Within HSE06-D3(BJ)//r2SCAN+rVV10, the reaction GaMe3 → GaMe2* + Me* (dissociative adsorption) on clean ZnO(10-10) (wurtzite) (surface cell area 1.34 nm²) (remark: r2SCAN+rVV10 missed its lab check on barriers; a lower path may exist) is found to have a ΔE‡ (from the adsorbed state) of 0.60 eV, a TS energy vs. separated reactants of -1.22 eV and a reverse barrier of 0.54 eV. Within r²SCAN, Ge on Al's site next to a vacancy of O in alpha-Al2O3 (R-3c) (net spin 0 μB at charge +3 and 1 μB at charge +2, in a metastable form at charge +3) (remark: one charge is never the lowest (negative U); the pair isn't bound at some charges; such values missed their lab check) is found to have a Franck–Condon shift dFC in charge state +3, from the geometry of charge state +2 of 1.55 eV, a HR factor, q = +3, starting at the q = +2 geometry of 35, a ħω_eff, charge state q = +3, along the +3/+2 configuration coordinate of 37 meV, a Franck–Condon shift dFC in charge state +2, from the geometry of charge state +3 of 1.69 eV, a HR factor, q = +2, starting at the q = +3 geometry of 38 and a ħω_eff, charge state q = +2, along the +3/+2 configuration coordinate of 38 meV. S on O's site next to Zr on Si's site in α-quartz SiO2 (P3221) (charge +3, spin 1/2, about C1 symmetry, nucleus: S with 1 O at 1.58 Å and 1 Si at 2.34 Å, part of the defect and with the most spin) was studied in r2SCAN on HSE06 geometries (remark: the isotropic part lacks core polarization), where its A_iso(³³S) equals 73.0 MHz and its ³³S anisotropic hf interaction constant b (A_parallel = a_iso + 2b) equals 78.4 MHz. Within rev-vdW-DF2, an ordered monolayer of the carboxylic acid C12H24O2 (R-COOH → RCOO* + ½ H2, R = undecyl) on Ta(110) (clean surface) (Γ = 5.21 molecules nm⁻², 2/cell) (remark: this kind of calculation missed its lab check; such tilts were far too large; a carboxylate has bent over, and binds through its carbon too) is found to have an average chain tilt angle with respect to the surface normal of 26.5 degrees. A Zn atom (neighbours O at 1.95, 1.96 and 2.02 Å; H at 1.62 Å; nearest metal Zn at 2.65 Å; 1.62 Å from the defect) at an O vacancy holding one H (charge -1; as H on metal; the missing O was bonded to 3 Zn; nearest metals Zn at 1.7 Å, Zn at 1.7 Å, Zn at 2.8 Å, Zn at 3.1 Å and In at 3.1 Å) in amorphous InZnO_x (In/Zn = 1/2) was studied in r²SCAN (remark: not checked against measurements; a learned potential made the glass; it may ionize in a larger cell; metals trap two of the electrons, and in HSE06 such forms are almost never as stable as charge +1; includes a lasting rearrangement of the glass; without the cell's charged background, about 0.2 eV higher per unit of positive charge; with the core hole its sign may differ), where its initial-state zinc 1s core-electron binding energy minus its mean value in the film without defects equals 0.56 eV and its initial-state Zn 1s core-level shift (CLS) from the same atom's binding energy in the pristine structure equals 0.64 eV. The band of the antisymmetric Si-H stretch of SiH2 bonded to two Ge (one mode per cell) at the reacting site before the step SiH2* → Si* + H2(g) (bridging the two atoms of one dimer (Ge and Ge)) on Ge-topped Si(001)-2×1 surface, otherwise H-passivated (2.4 nm² supercell) was studied in r2SCAN+rVV10, where its mean bond length ⟨r⟩ of the stretching bonds equals 1.483 Å and its bond-parallel Cartesian force constant k∥ between the two bonded atoms equals 17.1 eV/Å². Within binary-encounter-Bethe (BEB) theory on G0W0 levels//ωB97X-D3(BJ), gaseous CoH(CO)2 (name: dicarbonylhydridocobalt) (remark: not checked against measurements) is found to have a rate coefficient for ionization by electron impact (Maxwell–Boltzmann distribution, k_BT_e = 2 eV) of 3.4e-16 m³/s, a rate coefficient for ionization by electron impact (Maxwell–Boltzmann distribution, k_BT_e = 3 eV) of 2.2e-15 m³/s, a rate coefficient for ionization by electron impact (Maxwell–Boltzmann distribution, k_BT_e = 5 eV) of 1.2e-14 m³/s and a rate coefficient for ionization by electron impact (Maxwell–Boltzmann distribution, k_BT_e = 10 eV) of 6.3e-14 m³/s. the reaction IrCp(CO)2* → Ir(cyclo[CCHCHCHCH])(CO)2* + H* on Ir(111) precovered with 1.2 (Cp) per nm² (1.61 nm² surface supercell) was studied in optB88-vdW//rev-vdW-DF2 (remark: the same calculation in rev-vdW-DF2 missed its lab check on clean surfaces' barriers), where its apparent activation energy relative to the gas-phase reactant equals -2.43 eV and its ΔΔE_TS (covered − clean, each vs. gas phase) equals 0.21 eV. Within r2SCAN molecular dynamics, one impact of a neutral 25 eV Ar atom on (0001) face of β-Si3N4 carrying 6.0 NH2 and 6.0 NH groups per nm², with 2.7 HCl per nm² added (incident along the normal, on a line that passes 1.67 Å from Cl 1.9 Å above the top and 1.51 Å from H 0.5 Å above the top, slab at 0 K, depths below the host's highest atom, negative above it) (remark: one trajectory, not a mean) is found to have a kinetic energy (KE) of the substrate atoms at a simulation time of 201.1 fs of 7.21 eV, a kinetic energy (KE) of the substrate atoms at a simulation time of 241.1 fs of 5.52 eV and a kinetic energy (KE) of the substrate atoms at a simulation time of 362 fs of 4.25 eV. The band of the Ru-O stretch of O bonded to three Ru and Ti (the lower in wavenumber of 2 such; 2 modes per cell) at the reacting site after the step Ti(NMe2)4 → Ti(NMe2)3* + NMe2* on Ru(0001), with a quarter layer of O in hcp hollows (2×2) (1.0 nm² cell) was studied in rev-vdW-DF2 (remark: not checked against measurements; the product may have lower forms), where its infrared intensity per cell for polarization perpendicular to the surface equals 0.2 km/mol. Within rev-vdW-DF2 on r2SCAN+rVV10 geometries, the reaction In-O + NH3 → In-NH2 + H-O of one molecule with one In-O bond in InGaZnO4 glass (one site picked for a low TS, d(In–O) = 2.09 Å, CN(attacked In) = 5 O, CN(leaving O) = 1 Zn + 2 In, angles to the bond at O = 93°, 132°) (remark: the same calculation in r2SCAN+rVV10 missed its lab check on reaction energies; a learned potential made the glass; other bonds change too; the search is unsure in glasses with a metal; includes a lasting rearrangement of the glass) is found to have a ΔE_rxn (vs. free molecule + empty glass, negative = favourable) of 0.70 eV. Within rev-vdW-DF2, an ordered monolayer of the phosphonic acid C18H39O3P (R-PO(OH)2 → RPO3H* + H*, R = octadecyl, H* on a surface anion) on bare La2O3(0001) in its hexagonal polymorph (Γ = 2.99 molecules nm⁻², 2/cell) (remark: this kind of calculation missed its lab check; protons moved, so the layer isn't quite the equation's product; includes a rearrangement of the surface) is found to have a d_SAM (top uncoated-surface atom to top adsorbate atom, excl. H) of 14.8 Å. Zn on Ga's site next to interstitial F in wurtzite GaN (P63mc) (charge -1, Cs symmetry, local vibrational mode: the 5th highest of 6, in a phonon gap) was studied in r²SCAN, where its normalized kinetic energy distribution (KED) weight in the mode for a neighboring N atom 2.20 Å away from the defect's F equals 0.60, its kinetic energy distribution (KED) fraction for the F atom in the defect equals 0.27, its squared amplitude of the normalized mass-weighted eigenvector on a Ga atom 2.41 Å from the defect F equals 0.02, its squared amplitude of the normalized mass-weighted eigenvector on a Ga atom 2.42 Å from the defect F equals 0.02 and its polar angle θ of the displacement relative to c (defect F) equals 43 degrees. Within BEEF-vdW on rev-vdW-DF2 geometries, an ordered monolayer of the carboxylic acid C11H5F17O2 (R-COOH → RCOO* + H*, R = 1H,1H,2H,2H-perfluorodecyl, H* on a surface anion) on adsorbate-free rutile-type TiO2(110) (remark: not checked against measurements; sensitive to the slab's thickness; a small difference, which magnifies errors) is found to have a differential reaction energy per molecule from 2.09 to 2.61 molecules/nm² (negative = favorable) of -2.0 eV. B on In's site next to interstitial H in zinc-blende InP (F-43m) (charge -1, atom: P with 1 B at 2.05 Å and 3 In at 2.57 to 2.60 Å, 2.0 Å from the defect) was studied in PBEsol ΔSCF on r2SCAN geometries (remark: such values missed their lab check, which had only other elements; one k-point can split like atoms by about 0.3 eV), where its change in phosphorus 2p binding energy from its perfect-crystal value equals -0.01 eV. Within HSE, a Sc substitutional on Hf adjacent to a La substitutional on Zr in ordered Hf0.5Zr0.5O2 (Pc) (alloy with ordered site occupancies, energetically preferred defect structure taken separately for each charge) (remark: not checked against measurements) is found to have a P_min (q = 0), lowest principal value of the elastic dipole tensor Pij (P > 0 for expansion) of 13.0 eV, a median of the three elastic dipole tensor eigenvalues for the defect with charge 0 (positive when the crystal tends to expand) of 16.7 eV and a highest principal component of the elastic dipole tensor, P_max (charge state 0, positive for expansion of the host) of 23.2 eV. A surface In atom (bonded to 3 As, and to O of the adsorbate; 0.3 Å below the adsorbate-free surface's top heavy atom) beside the adsorbed product of the step MeOH → OMe* + H* (MeOH dissociates at a bond to H) on pristine InAs (110) facet (at a coverage of 0.64/nm²) was studied in r2SCAN+rVV10 (remark: the product may have lower forms), where its shortest In–As bond equals 2.61 Å, its max. In-As bond distance equals 2.75 Å and its length of the In-O bond to the adsorbed species equals 2.02 Å. A Mg substitutional on In in InN (charge state -1) was studied in r2SCAN + T-matrix (remark: not checked against measurements; the defect's scattering is probably a little low; a charged defect's resonance can depend on the cell's size), where its lowest phonon scattering resonance frequency (sharp or broad) from phase-shift analysis equals 5.0 THz. Within r²SCAN, the F interstitial at the coincidence-lattice interface between C54 TiSi2(001) and N-terminated TiN(111) (solute density one per 1.38 nm², 7:19 coincidence cell, 4.2° rotation, TiN strained by -3.1% and -3.6%, cell setting with a shortest and c longest) (remark: this method missed its lab check; an idealized interface, with no sites tried inside the TiN; on the faces it's nearly two separate defects; the fracture surfaces are metastable; may depend strongly on the coverage; the host has moments that may be an artifact; the conductor would break within itself first) is found to have a Rice-Wang strengthening energy per solute atom (positive = strengthening, negative = embrittling), solute remaining on the TiSi2 surface of -2.79 eV and a change in interfacial work of separation ΔW_sep per area, solute on the TiSi2 side after fracture of -0.32 J m⁻². Within transition-state theory on r2SCAN+rVV10, the ligand transfer Cl* + CF3COOH → CF3COO* + HCl, which hands CF3COO to a top Hf atom (originally bonded to 4 O and 3 Cl) on chlorinated (-111)-oriented slab of monoclinic HfO2 with 9.2 × 10¹⁴ chlorine atoms per cm² (surface unit cell of 1.31 nm²) (remark: this method missed its lab check on barriers; a lower path may exist; includes the strain of a crowded layer) is found to have a log10 of the rate in s⁻¹ at which a free site reacts over the barrier with the gas at 1 Torr, 150 °C of -9.7, a log10 of the rate in s⁻¹ at which a free site reacts over the barrier with the gas at 1 Torr, 250 °C of -7.8, a log10 of the rate in s⁻¹ at which a free site reacts over the barrier with the gas at 1 Torr, 350 °C of -6.6, a lg(k/s⁻¹) at 150 °C, reactant already adsorbed of -3.6, a lg(k/s⁻¹) at 250 °C, reactant already adsorbed of -0.7 and a lg(k/s⁻¹) at 350 °C, reactant already adsorbed of 1.3. Within HSE06 ΔSCF, an O atom (bonded to 3 Al at 1.78 to 2.01 Å and 1 Hf at 2.66 Å; 2.4 Å from the defect's centre; 1.5 Å into the amorphous Al2O3 from the interface) at an O vacancy (charge 0; 0.3 Å into the amorphous Al2O3 from the interface) in a stack of amorphous HfO2/amorphous Al2O3 heterostructure (remark: atoms' shifts narrowly missed their lab check; one small model of the interface) is found to have an O 1s core-level shift with respect to the mean binding energy in the interior of a-Al2O3 without the defect of 0.26 eV. A Ca substitutional on Zr in monoclinic ZrO2 (charge state -1, total spin 1/2, approximate point group C1) was studied in PBEsol on HSE06 geometries (remark: this charge is never the stable one), where its N↑ − N↓ summed over all Ca atoms equals 0.00 electrons, its N↑ − N↓ summed over all O atoms equals 1.05 electrons and its N↑ − N↓ summed over all Zr atoms equals -0.04 electrons. Within r²SCAN, a Zn atom (bonded to 4 O; 3.89 Å from the defect) at interstitial H (charge -1; as a hydroxyl; nearest metals Ga at 2.3 Å, Zn at 2.4 Å, Zn at 2.6 Å, Zn at 2.7 Å and Zn at 2.9 Å) in amorphous Ga-Zn oxide (Ga:Zn = 1:1) (remark: not checked against measurements; a learned potential made the glass; metals trap two of the electrons; without the cell's charged background, about 0.2 eV higher per unit of positive charge; with the core hole its sign may differ) is found to have an initial-state zinc 1s core-electron binding energy minus its mean value in the film without defects of -0.05 eV and an initial-state Zn 1s core-level shift (CLS) from the same atom's binding energy in the pristine structure of 0.07 eV. Within RPBE//rev-vdW-DF2, the reaction MoH2Cp2* → MoH2(Cp)* + (Cp)* on Mo(321) (remark: an adsorbate's ring lies on the surface, and has nearly left its metal; the saddle has no imaginary mode on a rigid slab; it probably has a faster way to split; the top lies below the separated reactants or products) is found to have a forward barrier Ea,fwd, referenced to the adsorbed reactant of -0.04 eV. Within HISS, Cd on Mg's site in MgO (Fm-3m) (net spin 1 μB at charge +1 and 0 μB at charge 0) (remark: such barriers missed their lab check, and real ones can be far lower) is found to have a hole capture barrier Eb (classical, CCD, initial charge state q = 0) of 0.04 eV and a nonradiative hole capture barrier in the Marcus approximation, charge state 0 before capture of 0.04 eV. Within TASK, a near-interface Si vacancy in Si2N2O/Si(001) (2.1 Å from interface 2 into the Si, bonded to 4 Si atoms) (remark: one site in one model; the same calculation in HSE06 missed its lab check) is found to have a U_eff = E(q+1) + E(q−1) − 2E(q) at q = +1 of 0.35 eV and a U_eff = E(q+1) + E(q−1) − 2E(q) at q = 0 of 1.16 eV. Within r²SCAN, an In atom (with a share of the trapped electrons; neighbours O at 2.16, 2.17, 2.20 and 2.64 Å; nearest metal In at 2.83 Å; 4.54 Å from the defect) at interstitial H (charge -1; as a hydroxyl; nearest metals Ga at 2.5 Å, In at 2.6 Å, In at 2.7 Å, Ga at 2.8 Å and In at 3.5 Å) in amorphous In-Ga oxide (In:Ga = 2:1) (remark: not checked against measurements; a learned potential made the glass; it may ionize in a larger cell; metals trap two of the electrons, and in HSE06 such forms are almost never as stable as charge +1; without the cell's charged background, about 0.2 eV higher per unit of positive charge; with the core hole its sign may differ) is found to have an initial-state indium 1s core-electron binding energy minus its mean value in the film without defects of 0.15 eV and an initial-state In 1s core-level shift (CLS) from the same atom's binding energy in the pristine structure of -0.42 eV. Within optB88-vdW//rev-vdW-DF2, the surface reaction SiH3Cl* → SiH2Cl* + H* on CsCl-type RuSi (110), Ru/Si-terminated, carrying 7.2 Cl per nm² beforehand (0.97 nm² surface supercell) (remark: the same calculation in rev-vdW-DF2 missed its lab check on clean surfaces' barriers; the layer rearranges into a higher form than its reference, and a lower one may exist; the surface itself rearranges) is found to have a forward barrier Ea,fwd, referenced to the adsorbed reactant of 0.27 eV. An O atom (bonded to 2 Hf at 1.94 to 1.98 Å with an angle of 165°; 3.3 Å from the defect's centre; 2.3 Å into the amorphous HfO2 from the interface) at a Ge dangling bond (backed by two Ge and one O) with added F (charge 0; 0.2 Å into the amorphous HfO2 from the interface) in a stack of HfO2 on Ge(001) was studied in PBEsol ΔSCF on HSE06 geometries (remark: atoms' shifts narrowly missed their lab check; one small model of the interface), where its O 1s core-level shift with respect to the mean binding energy in the interior of a-HfO2 without the defect equals -0.89 eV, its O 1s core-level shift in the initial-state approximation, relative to the average for atoms inside the amorphous HfO2 in the absence of the defect equals -0.78 eV and its final-state shift ΔEFS(O 1s) vs. the mean line inside a-HfO2 without the defect equals -0.11 eV. the gas-phase dissociation TaCl3(NMe2)⁺ → TaCl3 + NMe2⁺ (rearranged) was studied in ωB97M-V//ωB97X-D3(BJ) (remark: not checked against measurements; a ground state's spin is unsure; spin-contaminated), where its dissociation energy at 0 K equals 2.95 eV. A C atom (bonded to 3 H and C; 1.5 Å above the adsorbate-free surface's top heavy atom) of intact adsorbed Hf(NEtMe)4 on pristine bixbyite-type In2O3(111) (at a coverage of 0.56/nm²) was studied in r2SCAN on r2SCAN+rVV10 geometries, where its ground-state Bader charge of C equals -0.02 e, its Bader charge of C with the core hole (hole charge included) equals -1.14 e and its Bader electron gain ΔN of the adsorbate in response to core ionization (overestimates the transferred charge) equals 0.14. A Co substitutional on Zn in zincblende ZnS was studied in r2SCAN with HSE06 band edges (remark: a further charge may be stable; this method missed its lab check), where its maximum stable charge state equals 0.00 e and its lowest stable charge state equals -1 e.